Relaxed structures from a DFT study of S on P's site at the P core of the 30° Shockley partial in GaP (F-43m)

They can include metastable forms and reference structures, such as a clean host or a free molecule. Learned potentials proposed many of the starting structures, and made any amorphous part.

The defect in the dipole's cell (Ga288P287S, charge -1), relaxed in r2SCAN:
576
Lattice="20.6184 -18.908 0.9328 19.5518 18.908 -0.8187 0 0 15.4207" pbc="T T T"
P 12.017 9.043 -0.347
Ga 27.627 9.86 -0.27
P 16.53 5.892 -0.177
Ga 25.444 6.686 -0.195
P 18.743 9.035 -0.156
P 25.418 9.045 -0.197
Ga 14.261 9.823 -0.225
P 14.288 12.189 -0.198
Ga 16.585 3.531 -0.113
Ga 23.287 3.535 -0.093
P 23.226 5.895 -0.145
Ga 18.762 6.674 -0.145
Ga 20.972 9.821 -0.149
P 20.982 12.182 -0.113
Ga 16.531 12.97 -0.125
Ga 23.208 12.973 -0.136
P 23.247 15.334 -0.064
P 16.594 15.33 -0.041
Ga 18.837 16.132 -0.014
P 12.293 -0.415 0.135
Ga 14.502 0.388 0.059
Ga 25.828 -2.746 0.227
Ga 12.442 -2.77 0.272
P 30.427 -3.449 0.387
Ga 10.278 -5.904 0.472
Ga 30.41 -5.836 0.478
P 10.245 -3.546 0.504
P 8.067 -6.702 0.583
Ga 5.919 -2.78 0.713
Ga 32.695 -2.702 0.827
P 6.089 -0.417 0.856
Ga 3.888 0.401 0.92
P 39.635 -0.408 1.064
Ga 37.436 0.397 1.121
P 32.867 -0.356 1.23
P 4.079 2.764 1.154
Ga 6.342 3.533 1.224
P 6.391 5.901 1.31
Ga 33.164 3.605 1.442
P 33.201 5.954 1.476
Ga 8.644 6.659 1.493
P 10.956 2.687 1.626
P 30.952 2.888 1.608
Ga 28.759 6.74 1.61
P 28.743 9.086 1.632
Ga 10.896 9.858 1.555
Ga 13.19 3.51 1.735
P 13.155 5.88 1.658
P 26.561 5.907 1.723
Ga 15.393 6.671 1.736
P 15.385 9.036 1.715
Ga 24.304 9.821 1.741
P 17.721 2.746 1.834
P 24.406 2.749 1.837
Ga 19.944 3.53 1.845
Ga 26.615 3.544 1.775
P 19.885 5.889 1.79
Ga 22.108 6.674 1.783
P 22.082 9.033 1.775
Ga 17.622 9.82 1.769
P 17.641 12.183 1.804
P 24.302 12.177 1.778
Ga 19.873 12.972 1.823
P 28.887 -0.39 1.88
Ga 24.535 0.39 1.933
P 19.927 15.334 1.904
Ga 22.159 16.138 1.888
P 15.642 -0.401 1.993
P 22.324 -0.403 1.967
Ga 17.849 0.389 1.964
P 18.011 -16.142 2.122
Ga 20.236 -15.345 2.091
P 20.234 -3.543 2.101
Ga 15.762 -2.758 2.119
Ga 22.457 -2.76 2.105
Ga 11.111 0.343 2.052
P 20.298 -12.984 2.165
Ga 15.864 -12.18 2.221
Ga 22.53 -12.197 2.175
P 15.869 -9.825 2.243
P 22.552 -9.834 2.201
Ga 24.788 -9.054 2.244
Ga 18.089 -9.043 2.201
P 18.068 -6.685 2.183
P 24.78 -6.691 2.217
Ga 20.291 -5.902 2.168
P 13.556 -3.552 2.201
P 26.974 -3.536 2.195
Ga 29.206 -2.709 2.237
Ga 30.939 0.63 2.24
Ga 13.608 -5.907 2.252
Ga 27.016 -5.898 2.286
P 29.281 -9.865 2.386
Ga 11.414 -9.049 2.355
P 11.395 -6.697 2.375
P 31.535 -6.668 2.441
Ga 6.965 -5.939 2.538
Ga 9.168 -2.753 2.502
P 6.98 -3.597 2.611
Ga 33.787 -5.912 2.651
P 33.84 -3.549 2.735
Ga 36.105 -2.778 2.827
P 2.763 -0.4 2.839
Ga 7.206 0.391 2.817
Ga 0.557 0.401 2.9
P 36.335 -0.419 3.03
P 9.262 -0.53 3.113
Ga 34.143 0.362 3.127
P 7.457 2.741 3.164
P 34.248 2.753 3.326
Ga 32.096 6.731 3.419
Ga 9.747 3.442 3.474
Ga 29.886 3.7 3.547
P 9.767 5.838 3.455
P 29.858 6.024 3.538
P 12.015 9.041 3.51
Ga 12.006 6.659 3.557
Ga 14.257 9.825 3.631
Ga 27.632 9.834 3.584
P 14.357 2.727 3.695
P 27.727 2.76 3.695
Ga 16.582 3.528 3.742
P 16.529 5.889 3.678
P 23.229 5.891 3.708
Ga 18.76 6.672 3.711
Ga 25.446 6.683 3.657
P 18.741 9.032 3.698
P 25.417 9.038 3.657
Ga 20.969 9.819 3.706
P 14.28 12.194 3.659
P 20.978 12.18 3.742
Ga 16.523 12.971 3.734
Ga 23.202 12.972 3.719
Ga 27.802 0.376 3.823
P 21.074 2.744 3.781
Ga 23.287 3.531 3.759
P 16.578 15.333 3.823
P 23.24 15.333 3.796
Ga 18.819 16.133 3.843
P 18.997 -0.4 3.893
P 25.607 -0.404 3.899
Ga 14.54 0.37 3.931
Ga 21.204 0.386 3.881
P 21.337 -16.139 4.01
Ga 23.579 -15.346 4.021
P 16.898 -3.547 4.043
Ga 19.109 -2.758 4.017
P 12.349 -0.421 3.997
Ga 16.904 -15.349 4.066
P 16.963 -12.984 4.132
P 23.644 -12.983 4.102
Ga 19.185 -12.196 4.099
P 19.201 -9.833 4.125
Ga 21.429 -9.049 4.125
P 21.413 -6.689 4.104
Ga 16.951 -5.904 4.109
Ga 23.644 -5.908 4.129
P 23.589 -3.549 4.055
Ga 12.449 -2.773 4.142
Ga 25.818 -2.755 4.089
Ga 25.889 -12.206 4.165
P 25.918 -9.835 4.184
Ga 14.757 -9.046 4.18
P 14.736 -6.694 4.165
P 28.172 -6.668 4.24
P 30.441 -3.445 4.237
P 12.542 -9.834 4.256
Ga 28.162 -9.048 4.289
Ga 10.299 -5.96 4.347
Ga 30.414 -5.834 4.331
P 8.075 -6.729 4.439
P 10.273 -3.626 4.377
Ga 5.909 -2.769 4.562
Ga 32.731 -2.733 4.669
P 6.033 -0.401 4.713
Ga 31.006 0.627 4.721
Ga 3.851 0.406 4.801
P 39.59 -0.404 4.924
Ga 37.387 0.397 4.997
P 4.065 2.769 5.017
P 33.055 -0.412 5.074
Ga 6.328 3.546 5.078
P 6.385 5.91 5.174
Ga 33.185 3.61 5.274
P 33.208 5.957 5.327
Ga 8.64 6.661 5.344
P 30.987 2.872 5.425
Ga 10.894 9.86 5.41
P 10.933 2.654 5.475
P 13.147 5.864 5.51
Ga 28.755 6.736 5.493
P 28.745 9.076 5.5
Ga 13.181 3.487 5.581
Ga 26.606 3.544 5.612
P 19.887 5.889 5.644
P 26.555 5.904 5.579
Ga 15.387 6.661 5.588
Ga 22.11 6.671 5.635
P 15.381 9.028 5.568
P 22.08 9.029 5.629
Ga 17.618 9.813 5.622
Ga 24.301 9.81 5.595
P 24.293 12.164 5.631
P 29.063 -0.34 5.727
P 17.733 2.746 5.685
P 24.399 2.747 5.693
Ga 19.952 3.531 5.699
P 17.636 12.175 5.657
Ga 19.867 12.967 5.676
Ga 22.137 16.135 5.737
P 15.714 -0.411 5.837
P 22.303 -0.406 5.834
Ga 17.901 0.391 5.815
Ga 24.504 0.387 5.812
P 19.913 15.328 5.755
Ga 20.224 -15.343 5.948
Ga 11.15 0.314 5.922
P 17.997 -16.141 5.98
P 20.293 -12.981 6.02
Ga 22.526 -12.193 6.03
P 18.068 -6.686 6.04
Ga 20.29 -5.903 6.025
P 13.594 -3.578 6.041
P 20.232 -3.545 5.959
P 26.995 -3.518 6.048
Ga 15.791 -2.768 5.971
Ga 22.453 -2.762 5.963
Ga 15.869 -12.179 6.074
P 15.871 -9.825 6.099
P 22.551 -9.829 6.056
Ga 18.09 -9.043 6.057
Ga 24.789 -9.048 6.101
P 24.786 -6.682 6.073
Ga 13.628 -5.932 6.105
Ga 27.025 -5.885 6.14
Ga 29.234 -2.677 6.085
P 29.28 -9.864 6.243
Ga 11.432 -9.105 6.208
P 11.434 -6.774 6.218
P 31.531 -6.666 6.298
Ga 6.957 -5.965 6.382
Ga 9.177 -2.905 6.358
Ga 33.782 -5.909 6.516
P 6.955 -3.621 6.46
P 33.826 -3.545 6.613
Ga 36.087 -2.765 6.693
P 2.707 -0.402 6.69
Ga 0.524 0.406 6.747
Ga 7.063 0.39 6.692
P 36.266 -0.4 6.921
P 9.149 -0.611 7.031
Ga 34.056 0.423 7.046
P 7.454 2.726 7.014
P 34.233 2.789 7.193
Ga 9.755 3.444 7.324
P 9.765 5.836 7.306
Ga 32.096 6.709 7.282
Ga 29.892 3.591 7.384
P 29.874 5.947 7.388
Ga 12.007 6.658 7.407
P 12.014 9.04 7.362
Ga 27.625 9.833 7.438
P 14.372 2.734 7.541
P 27.708 2.773 7.542
P 16.533 5.892 7.53
Ga 25.442 6.674 7.515
P 25.414 9.031 7.512
Ga 14.258 9.82 7.484
P 14.283 12.187 7.512
Ga 27.877 0.42 7.619
P 21.074 2.743 7.64
Ga 16.595 3.533 7.591
Ga 23.289 3.532 7.617
P 23.225 5.89 7.565
Ga 18.763 6.673 7.564
P 18.74 9.032 7.554
Ga 20.968 9.816 7.561
P 20.97 12.176 7.596
Ga 16.525 12.968 7.586
Ga 23.193 12.962 7.57
P 23.214 15.321 7.644
P 25.662 -0.393 7.729
Ga 14.615 0.384 7.741
P 16.583 15.329 7.671
Ga 18.822 16.131 7.699
P 12.457 -0.449 7.784
P 18.994 -0.402 7.769
Ga 21.197 0.385 7.753
P 21.327 -16.136 7.865
Ga 16.901 -15.343 7.928
Ga 23.567 -15.337 7.876
P 16.902 -3.551 7.908
P 23.596 -3.543 7.91
Ga 19.113 -2.759 7.878
Ga 25.826 -2.746 7.938
P 16.96 -12.979 7.991
P 23.638 -12.976 7.959
Ga 19.184 -12.193 7.958
Ga 25.885 -12.204 8.026
P 19.201 -9.831 7.983
P 25.915 -9.834 8.043
Ga 14.756 -9.057 8.04
Ga 21.429 -9.047 7.981
P 14.739 -6.702 8.03
P 21.416 -6.685 7.961
Ga 16.953 -5.908 7.971
Ga 23.647 -5.904 7.985
Ga 12.495 -2.808 7.972
P 12.541 -9.852 8.129
Ga 28.159 -9.049 8.144
P 28.169 -6.669 8.096
P 30.427 -3.448 8.097
Ga 10.323 -6.064 8.163
Ga 30.409 -5.835 8.189
P 10.35 -3.752 8.166
P 8.073 -6.736 8.286
Ga 5.872 -2.788 8.403
Ga 32.695 -2.7 8.537
P 5.902 -0.413 8.559
Ga 3.753 0.422 8.651
P 39.607 -0.408 8.782
Ga 37.416 0.398 8.835
P 32.871 -0.354 8.941
P 4.055 2.773 8.87
Ga 6.332 3.53 8.934
P 6.385 5.898 9.031
Ga 33.165 3.603 9.158
P 33.201 5.952 9.199
Ga 8.641 6.655 9.2
P 9.209 -0.612 9.319
P 10.987 2.69 9.315
P 30.952 2.888 9.321
Ga 28.759 6.73 9.323
P 28.746 9.074 9.344
Ga 10.894 9.857 9.264
Ga 13.215 3.522 9.429
P 13.162 5.888 9.361
P 26.56 5.903 9.435
Ga 15.4 6.674 9.443
P 15.386 9.038 9.425
Ga 24.304 9.816 9.448
P 17.728 2.747 9.542
P 24.406 2.748 9.549
Ga 26.615 3.541 9.487
P 19.886 5.89 9.5
Ga 22.11 6.673 9.493
P 22.082 9.032 9.484
Ga 17.622 9.82 9.479
P 17.637 12.181 9.515
P 24.3 12.172 9.479
Ga 19.868 12.969 9.534
P 28.888 -0.39 9.592
Ga 11.311 0.359 9.645
Ga 24.535 0.389 9.649
Ga 19.949 3.531 9.555
P 19.913 15.33 9.615
Ga 22.139 16.132 9.596
P 15.679 -0.405 9.708
P 22.325 -0.403 9.688
Ga 17.877 0.391 9.684
P 18.002 -16.141 9.835
Ga 20.225 -15.341 9.805
P 20.236 -3.543 9.819
Ga 15.789 -2.763 9.831
Ga 22.459 -2.76 9.819
P 20.292 -12.98 9.878
Ga 15.864 -12.182 9.936
Ga 22.524 -12.193 9.889
P 22.549 -9.831 9.914
Ga 18.09 -9.044 9.916
P 18.07 -6.686 9.901
P 24.778 -6.688 9.93
Ga 20.292 -5.902 9.883
P 13.591 -3.573 9.908
P 26.973 -3.535 9.907
Ga 29.205 -2.709 9.948
P 15.869 -9.826 9.962
Ga 24.786 -9.051 9.959
Ga 13.624 -5.929 9.964
Ga 27.015 -5.897 9.998
Ga 9.201 -2.895 10.014
Ga 30.941 0.629 9.953
P 29.28 -9.868 10.097
Ga 11.429 -9.093 10.078
P 11.424 -6.754 10.095
P 31.533 -6.669 10.151
Ga 6.964 -5.953 10.228
P 6.978 -3.603 10.282
Ga 33.785 -5.912 10.362
P 33.837 -3.55 10.447
Ga 7.212 0.369 10.373
Ga 36.103 -2.779 10.542
P 2.7 -0.406 10.57
Ga 0.513 0.405 10.628
P 36.332 -0.42 10.75
Ga 34.142 0.361 10.844
P 7.505 2.698 10.849
P 34.247 2.751 11.042
Ga 32.095 6.735 11.146
Ga 9.785 3.44 11.17
P 9.775 5.833 11.158
P 12.016 9.042 11.218
Ga 29.887 3.701 11.26
P 29.858 6.025 11.254
Ga 12.014 6.661 11.263
Ga 14.259 9.827 11.341
Ga 27.634 9.839 11.29
P 14.361 2.742 11.399
P 27.728 2.761 11.408
Ga 16.591 3.532 11.45
P 16.532 5.892 11.387
P 23.229 5.893 11.419
Ga 18.763 6.674 11.42
Ga 25.447 6.685 11.368
P 18.744 9.034 11.408
P 25.418 9.042 11.366
Ga 20.972 9.821 11.416
P 14.28 12.195 11.37
P 20.982 12.182 11.449
Ga 16.524 12.971 11.446
Ga 23.207 12.972 11.422
Ga 27.803 0.377 11.536
P 21.072 2.745 11.494
Ga 23.287 3.532 11.471
P 16.579 15.332 11.537
P 23.25 15.334 11.491
P 12.322 -0.428 11.645
P 18.989 -0.399 11.625
P 25.608 -0.403 11.613
Ga 14.528 0.388 11.601
Ga 21.199 0.387 11.603
Ga 18.82 16.132 11.56
P 21.328 -16.136 11.724
Ga 23.57 -15.34 11.736
Ga 19.109 -2.756 11.735
Ga 16.901 -15.348 11.781
P 16.962 -12.984 11.848
P 23.64 -12.979 11.817
Ga 19.184 -12.195 11.815
P 19.201 -9.833 11.84
Ga 21.428 -9.048 11.839
P 21.414 -6.688 11.819
Ga 16.95 -5.901 11.829
Ga 23.644 -5.907 11.842
P 16.896 -3.543 11.769
P 23.59 -3.548 11.769
Ga 12.464 -2.784 11.82
Ga 25.819 -2.754 11.802
Ga 25.887 -12.209 11.883
P 25.917 -9.838 11.898
Ga 14.756 -9.044 11.899
P 14.735 -6.69 11.891
P 30.44 -3.446 11.948
P 12.541 -9.828 11.996
Ga 28.161 -9.05 11.999
P 28.172 -6.67 11.95
Ga 10.29 -5.942 12.006
Ga 30.413 -5.835 12.042
P 10.268 -3.583 11.984
P 8.072 -6.718 12.138
Ga 5.92 -2.772 12.245
P 6.096 -0.404 12.348
Ga 32.73 -2.734 12.381
Ga 31.007 0.626 12.434
Ga 3.887 0.4 12.46
P 39.587 -0.407 12.659
Ga 37.385 0.396 12.722
P 4.084 2.761 12.714
P 33.054 -0.414 12.789
Ga 6.358 3.51 12.776
P 6.397 5.885 12.877
Ga 33.184 3.61 12.99
P 33.209 5.958 13.047
P 30.987 2.872 13.137
Ga 8.647 6.654 13.052
Ga 10.895 9.858 13.12
P 10.96 2.689 13.188
P 13.156 5.882 13.22
Ga 28.755 6.75 13.205
P 28.742 9.095 13.212
Ga 13.203 3.514 13.294
Ga 26.607 3.55 13.323
P 26.557 5.912 13.291
Ga 15.396 6.67 13.299
Ga 22.111 6.675 13.347
P 15.386 9.035 13.278
P 22.084 9.034 13.34
Ga 17.624 9.818 13.333
Ga 24.306 9.821 13.305
P 24.302 12.179 13.338
P 29.064 -0.34 13.438
P 17.723 2.748 13.399
P 24.4 2.751 13.404
Ga 19.947 3.53 13.411
P 19.887 5.89 13.355
P 17.645 12.18 13.367
Ga 19.877 12.971 13.387
Ga 22.168 16.137 13.445
P 22.303 -0.404 13.549
Ga 17.848 0.391 13.531
Ga 24.505 0.39 13.524
P 19.935 15.333 13.464
S 9.149 -0.581 13.616
P 15.632 -0.397 13.559
Ga 11.252 0.373 13.579
P 17.998 -16.142 13.694
Ga 20.225 -15.344 13.663
P 20.293 -12.982 13.734
Ga 22.526 -12.193 13.746
Ga 20.29 -5.902 13.739
P 20.231 -3.544 13.675
Ga 15.765 -2.754 13.684
Ga 22.453 -2.761 13.676
Ga 15.869 -12.177 13.789
P 15.871 -9.822 13.816
P 22.552 -9.83 13.769
Ga 18.09 -9.042 13.772
Ga 24.79 -9.048 13.812
P 18.068 -6.684 13.756
P 24.787 -6.682 13.783
Ga 13.608 -5.907 13.818
P 13.558 -3.549 13.762
P 26.997 -3.519 13.759
Ga 29.234 -2.677 13.797
Ga 11.412 -9.04 13.928
P 11.39 -6.684 13.941
Ga 27.026 -5.886 13.851
P 29.282 -9.869 13.95
P 31.531 -6.668 14.008
Ga 9.182 -2.872 13.965
Ga 6.966 -5.944 14.088
Ga 33.782 -5.91 14.227
P 6.968 -3.591 14.153
P 33.827 -3.546 14.325
Ga 7.157 0.393 14.349
Ga 36.089 -2.767 14.406
P 2.782 -0.402 14.39
Ga 0.576 0.401 14.457
P 36.265 -0.403 14.64
P 7.498 2.717 14.723
Ga 34.056 0.421 14.76
P 34.236 2.786 14.904
P 9.771 5.843 15.017
Ga 32.089 6.731 14.99
Ga 9.783 3.454 15.056
Ga 29.892 3.597 15.094
P 29.873 5.955 15.097
Ga 12.012 6.662 15.123
Ga 27.878 0.422 15.329
P 14.354 2.742 15.261
P 27.709 2.776 15.252
P 25.666 -0.392 15.438
P 21.071 2.745 15.351
P 18.972 -0.4 15.472
Ga 21.182 0.387 15.459
P 21.344 -16.139 15.571
Ga 16.903 -15.344 15.64
Ga 23.586 -15.348 15.583
P 16.883 -3.543 15.617
P 23.598 -3.543 15.62
Ga 19.099 -2.757 15.587
P 16.963 -12.981 15.702
P 23.647 -12.985 15.666
Ga 19.185 -12.194 15.669
Ga 25.893 -12.211 15.728
P 19.204 -9.832 15.693
P 25.919 -9.84 15.748
Ga 14.749 -9.042 15.75
Ga 21.431 -9.047 15.692
P 14.724 -6.686 15.739
P 21.418 -6.686 15.671
Ga 16.942 -5.901 15.679
Ga 23.649 -5.903 15.694
P 12.53 -9.822 15.834
P 28.17 -6.671 15.806
Ga 28.162 -9.052 15.853
